First-principles data

When Na4Au2SbAs (Amm2) is calculated with r²SCAN, the hole mass (along a) is 0.12 m_e, the hole mass (along c) is 1.2 m_e and the hole mass (along b) is 3.0 m_e.